DFT results

scalar-relativistic ωB97M-V predicts that an isolated neutral Mn–Xe atom pair (energies in the center-of-mass system, classical scattering by the repulsive branch of the lowest state identified) (remark: not checked against measurements) has an elastic momentum-transfer cross section Qm at 100 eV of 4.68 Å², an elastic momentum-transfer cross section Qm at 300 eV of 2.86 Å², an elastic momentum-transfer cross section Qm at 1000 eV of 1.51 Å² and an elastic momentum-transfer cross section Qm at 3000 eV of 0.791 Å².
transition-state theory on optB88-vdW//r²SCAN+rVV10 gives the reaction C3H9Si* + H2O → C3H10Si + OH* at a full inhibitor layer of (dimethylamino)trimethylsilane (bound by SiMe3(NMe2) → SiC3H9* + C2H6N*; 1.3 per nm²) on bare C54-TiSi2(001) (1.57 nm² cell, gas at 10 Pa) (remark: r2SCAN+rVV10 missed its lab check on layers' densities and losses; the slab has a lower form; with estimated vibrations) an Arrhenius activation energy Ea with the adsorbed state as initial state, T = 250 °C of 0.39 eV, a log10[k(250 °C)/s⁻¹] for the adsorbed precursor state reacting of 8.5, a log10 of the reverse rate constant in s⁻¹ at 250 °C of 2.1, a log10(k_des/s⁻¹) of the gaseous product at 250 °C of 12.6 and a base-10 logarithm of the reactive sticking coefficient, 250 °C of -2.0.
r²SCAN+rVV10 predicts that a 5-atom Al cluster on bare monoclinic HfO2(-111) (lowest flat-lying form) (remark: the flat form isn't level) has a shortest Al-Al distance in the cluster of 2.50 Å, a shortest distance to a surface O atom of 1.79 Å, a net Bader charge of the cluster of 1.28 e, a Hirshfeld-partitioned net spin moment on the supported cluster of 0.5 Bohr magnetons and a metal–support adhesion energy of the whole cluster, with the free cluster held in its adsorbed shape (positive if bound) of 5.45 eV.
DFT-r2SCAN predicts that Nb₂C [Pnma] (r2SCAN-optimized geometry with lattice parameters b < c < a) has a G/A (ballistic) across (001) of 0.218 ×10¹⁵ S/m², a G/A (ballistic) across (100) of 0.174 ×10¹⁵ S/m², a G/A (ballistic) across (010) of 0.177 ×10¹⁵ S/m², a G/A (ballistic) across (110) of 0.178 ×10¹⁵ S/m², a G/A (ballistic) across (101) of 0.213 ×10¹⁵ S/m² and a G/A (ballistic) across (011) of 0.191 ×10¹⁵ S/m².
ωB97X-D3(BJ) gives the reaction SiCl(CH₃)₃(g) + Si₂H₆(g) → CH₃Si(CH₃)₂SiH₃(g) + SiH₃Cl(g) an activation entropy ΔS‡ at 298 K and 1 bar for the singlet pathway from isolated reactants of -174.2 J/(mol K) and a zero-point energy correction to the activation enthalpy from separated reactants (singlet pathway) of 9.6 kJ mol⁻¹.
DFT (LDA) predicts that polar orthorhombic (Pca21) HfO2 with W on 12.5% of the cation sites and compensating vacancies on 6.25% of the cation sites (stress-free, one quasi-random Hf26W4O64 cell, single domain, axis 1 the long one and 3 along the polarization as counted from fluorite) (remark: not checked against measurements) has a stiffness matrix element C44 of 75 GPa, a stiffness matrix element C55 of 70 GPa and a stiffness matrix element C66 of 110 GPa.
PBE0-D3(BJ)//ωB97X-D3(BJ) gives I-atom loss on electron ionization of gaseous TaCl₃I (products: TaCl₃⁺ + I + 2 e⁻) (remark: not checked against measurements) a reaction threshold energy from thermochemistry at 0 K of 10.55 eV.
ωB97M-V//ωB97X-D3(BJ) gives gaseous Bi(OMe) (name: methoxobismuth) a Bi-centred 6p character of the orbital holding the additional electron in the structurally relaxed anion of 96 % and an rms radius of the added electron's orbital at the anion equilibrium geometry of 2.1 Å.
r²SCAN-D4//PBE0-D3(BJ) gives the gas-phase reaction AlCl(OH)2 → Al(OH)2 + Cl (remark: not checked against measurements) a BDE_298 of 487.0 kJ mol⁻¹.
ωB97M-V//ωB97X-D3(BJ) gives the I⁺ + W + 2e⁻ channel in the electron ionization of gas-phase WI (remark: not checked against measurements; includes a large, rough spin-orbit shift; a ground state's spin is unsure) a reaction threshold energy from thermochemistry at 0 K of 13.19 eV.
DFT-HSE06 gives F on O's site next to a vacancy of Ge in alpha-quartz GeO2 [P3121] (in its lowest form at each charge) (remark: the supercell may bias an open shell's anisotropy; not checked against measurements) a lowest eigenvalue of the elastic dipole tensor in charge state 0 (positive for lattice expansion) of -11.5 eV, an intermediate principal elastic dipole component, charge 0 (sign convention: positive = expansive) of -0.9 eV and a highest principal component of the elastic dipole tensor, P_max (charge state 0, positive for expansion of the host) of 6.8 eV.
scalar-relativistic r²SCAN predicts that an isolated pair of neutral N and P atoms (lowest electronic state found, relative to the separate atoms) (remark: not checked against measurements) has an interaction energy at a separation of 0.1 Å of 7976.7 eV, an interaction energy at a separation of 0.125 Å of 5606.8 eV, an interaction energy at a separation of 0.15 Å of 4150.8 eV, an interaction energy at a separation of 0.2 Å of 2514.5 eV, an interaction energy at a separation of 0.25 Å of 1630.5 eV and an interaction energy at a separation of 0.3 Å of 1092.6 eV.